When Rh substituting for Cu in CuInTe2 in I-42d (1 in 8) is calculated with r²SCAN (remark: doubtful: the k-mesh, or the interpolation on it, may be too coarse), the unit-cell parameter a is 6.226 angstrom and the c-axis lattice parameter is 12.55 angstrom.
When trigonal RhGe4 in P3_121, No. 152 is calculated with r²SCAN, the volume per atom is 17 Å³ per atom.
When the (10-10) surface of RuCoNi2 in R-3m (5.9 Å film) is calculated with SevenNet-l3i5 (machine-learned potential), the specific surface energy is 2.3 J/m2.
When a sheet of Sn2SSe3 in R-3m (2 layers) is calculated with r2SCAN+rVV10, the ionization potential is 6.5 eV.
We ran HSE06 on a rhombohedral KN3(11-20) slab in R-3m, No. 166 (10.3 Å film) and found that its calculated min. direct gap is 4.787 eV.
We ran r2SCAN+rVV10 on Bi substituting for Te (Bi_Te) in monoclinic Zn2Cd2Se3Te in C2, No. 5 (1 in 4) (remark: doubtful) and found that its total spin magnetic moment of the cell is 0.333 μ_B and its maximum spin magnetic moment on a single atom is 0.089 μ_B.
We ran r²SCAN on a hexagonal InZnSc(11-20) slab in P6_3mc, No. 186 (6.7 Å film) and found that its specific surface energy is 1.4 J/m2.
In the lab, ZnBaOS (orthorhombic) shows a band gap of 3.9 eV. When orthorhombic ZnBaOS in Cmc2_1, No. 36 is calculated with evGW@r2SCAN, the calculated bandgap is 4.2 eV.
When Y substituting for La (Y_La) in monoclinic Al3LaO6 in C2/c, No. 15 (1 in 4) is calculated with GGA-PBEsol, the substitution energy E_sub is 0.0 eV.
When Al substituting for Co (Al_Co) in tetragonal CoLa2MgC in P4/mmm, No. 123 (1 in 6) is calculated with HSE12s, the density of states N(E) averaged over approximately EF ± 0.4 eV is 0.566 states/eV per atom.
We ran GGA-PBEsol on a hexagonal Ga3RhCa3Ge2(10-10) slab in P-62m, No. 189 (5.9 Å film) and found that its specific surface energy is 1.1 J/m2.
We ran MS-PBEl on monoclinic Zn5Ir2La5 in C2/m, No. 12 (remark: doubtful: it includes the strain energy of another functional's geometry) and found that its ΔHf is -0.4 eV per atom.
We ran DSH on neutral interstitial H (H_i) in orthorhombic Al2NP in Pmn2_1, No. 31 (32-atom cell) (remark: doubtful) and found that its calculated widest band gap in the vicinity of the Fermi level is 0.594 eV, its total spin magnetic moment of the cell is 0.500 μ_B and its maximum spin magnetic moment on a single atom is 0.111 μ_B.
When monoclinic Ga2IrSc in P2_1/m, No. 11 is calculated with WC (remark: doubtful: it includes the strain energy of another functional's geometry), the ΔHf is -0.7 eV per atom.
When monoclinic Ni2Ac4Mg2O11N in Pm, No. 6 (far pair) is calculated with PET-OMat-S (machine-learned potential), the pair interaction energy E_int (negative values indicate attraction) is 0.030 eV.
We ran MACE-MPA-0 (machine-learned potential) on a monoclinic Mo2TaSi6(001) slab in C2/m, No. 12 (9.0 Å film) and found that its specific surface energy is 2.4 J/m2.
We ran HSE06 on Bi substituting for Sr (Bi_Sr) in rhombohedral SrRaBr4 in R-3m, No. 166 (1 in 4) (remark: doubtful: the run may have ended in a false, metastable or unconverged electronic or spin state) and found that its calculated widest band gap in the vicinity of the Fermi level is 2.653 eV and its calculated ε(lowest unoccupied) − ε(highest occupied) is 0.387 eV.
We ran MACE-MPA-0 (machine-learned potential) on neutral interstitial Li (Li_i) in triclinic Pb6SSe4Te in P1, No. 1 (36-atom cell, from the pure elements) and found that its ΔEf is -0.9 eV.
When Ge substituting for Al (Ge_Al) (site 1 of 2) in tetragonal Al2NiRh in P4/mmm, No. 123 (1 in 12) is calculated with LDA (remark: doubtful: it includes the strain energy of another functional's geometry), the substitution energy E_sub is 1.3 eV.
When Ge substituting for In (Ge_In) (site 4 of 4) in trigonal BiSnAu3In4 in P3m1, No. 156 (1 in 16) is calculated with r2SCAN+SOC, the density of states N(E) averaged over approximately EF ± 0.4 eV is 0.331 states/eV per atom.
When Hf substituting for Ti (Hf_Ti) in tetragonal TiCu2Rb2S4 in P4_2/mcm, No. 132 (1 in 4) is calculated with TM (remark: doubtful: it includes the strain energy of another functional's geometry), the substitution energy E_sub is 0.0 eV.
We ran OFR2 on Ti substituting for vanadium (Ti_V) in tetragonal V2Ba2O5 in P4/mmm, No. 123 (1 in 8) and found that its density of states N(E) averaged over approximately EF ± 0.4 eV is 0.413 states/eV per atom, its spin polarisation of the electronic states near the Fermi level is 68.81 % and its maximum spin magnetic moment on a single atom is 1.974 μ_B.
When the (10-11) surface of PtNi2Ge4 in R-3m (9.8 Å film) is calculated with GGA-PBEsol, the density of states N(E) averaged over approximately EF ± 0.2 eV is 0.438 states/eV per atom.
We ran HSE06 on monoclinic CuNi2Fe3 in C2, No. 5 and found that its density of states N(E) averaged over approximately EF ± 0.4 eV is 0.311 states/eV per atom, its spin polarisation of the electronic states near the Fermi level is -33.28 % and its maximum spin magnetic moment on a single atom is 3.273 μ_B.
We ran r2SCAN+SOC on a neutral Au vacancy (site 3 of 3) in Mg2Sc2Au3Zn in P-4m2 (32-atom cell, from the pure elements) (remark: doubtful: it includes the strain energy of another functional's geometry) and found that its ΔEf is 2.2 eV.
We ran AM05 on a neutral P antisite on the As site (P_As) in orthorhombic In4NPAs2 in Pmm2, No. 25 (32-atom cell, from the pure elements) (remark: doubtful: it includes the strain energy of another functional's geometry) and found that its ΔEf is -0.1 eV.
We ran SevenNet-0+D3(BJ) (machine-learned potential) on orthorhombic ZnHgS2 in Pna2_1, No. 33 and found that its volume per atom is 23 Å³ per atom.
When tetragonal PtSmSi in I4_1md, No. 109 is calculated with GGA-PBEsol, the density of states N(E) averaged over approximately EF ± 0.2 eV is 3.609 states/eV per atom, the spin polarisation of the electronic states near the Fermi level is 85.47 % and the maximum spin magnetic moment on a single atom is 5.506 μ_B.
We ran r2SCAN+SOC on the (010) surface of K2PdS2 in Cmc21 (11.5 Å film) (remark: doubtful: it includes the strain energy of another functional's geometry) and found that its specific surface energy is 0.6 J/m2.
When TiRu5Al4 in P4/mmm is calculated with PET-OMAD-S (machine-learned potential), the elastic constant C44 is 107.0 GPa, the Poisson's ratio (Voigt–Reuss–Hill average) is 0.290, the polycrystalline P-wave velocity is 6.408 km/s, the vt (polycrystal) is 3.486 km/s and the θD^el is 488.3 K.
We ran TM on an orthorhombic BaNCOI(001) slab in Pnma, No. 62 (5.9 Å film) (remark: doubtful: it includes the strain energy of another functional's geometry) and found that its specific surface energy is 0.3 J/m2.
We ran TPSS on hexagonal Ga4MgBa in P6/mmm, No. 191 (remark: doubtful: it includes the strain energy of another functional's geometry) and found that its ΔHf is -0.4 eV per atom.